CH$_{2}$NH$_{2}$* dissociation into CH$_{2}$* and NH$_{2}$* on Ru(0001) by optB88-vdW//rev-vdW-DF2 (remark: the same calculation in rev-vdW-DF2 missed its lab check) => energy barrier for the surface reaction from the adsorbed initial state 1.16 eV